DFT results

[r²SCAN] Zr2Si (space group I4/mcm, #140), uniaxial [110] strain of -1.2%: density of states N(E) averaged over approximately E_F ± 0.2 eV = 0.481 states/eV per atom, energy relative to the unstrained structure = 1.866 meV/atom, uniaxial stress (+ tensile, − compressive) = -2.519 GPa
[r²SCAN] Hg5Cu4Mn (space group P4/mmm, #123), under biaxial strain of -1.2% in the (001) plane: density of states N(E) averaged over approximately E_F ± 0.2 eV = 0.288 states/eV per atom, spin polarization ratio near the Fermi energy = -9.52 %, largest local spin magnetic moment μ_spin = 4.119 μ_B, avg. in-plane stress (+ = tension) = -1.425 GPa
[r²SCAN] Cu2BaSb2 (space group P4/nmm, #129): density of states N(E) averaged over approximately E_F ± 0.2 eV = 0.342 states/eV per atom
[PBEsol] PdBaF5 (space group Immm, #71), under biaxial strain of +1% in the (001) plane: density of states N(E) averaged over approximately E_F ± 0.2 eV = 0.089 states/eV per atom, energy relative to the unstrained structure = 1.735 meV/atom, avg. in-plane stress (+ = tension) = 1.535 GPa
[r²SCAN+D3(BJ)] MoHfTi2C4 (space group C2/m, #12), same cell size and shape as Ti2VMoC4: density of states N(E) averaged over approximately E_F ± 0.2 eV = 0.288 states/eV per atom
[WC] AuTlRb2H6 (space group Fm-3m, #225): density of states N(E) averaged over approximately E_F ± 0.2 eV = 0.180 states/eV per atom, polycrystalline shear modulus in the Voigt-Reuss-Hill approximation = 20.68 GPa, aggregate Young's modulus Y (VRH) = 49.09 GPa, Poisson's ratio (Hill) = 0.187, polycrystalline longitudinal sound velocity = 2.905 km s⁻¹, transverse sound velocity v_t of the polycrystalline aggregate = 1.802 km s⁻¹
[r²SCAN] body-centered cubic Nb: density of states N(E) averaged over approximately E_F ± 0.2 eV = 1.472 states/eV per atom, mean Fermi velocity ⟨v_F⟩ = 5.794 10⁵ m/s
[r²SCAN] Ni4PtAl5 (space group P4/mmm): density of states N(E) averaged over approximately E_F ± 0.2 eV = 0.393 states/eV per atom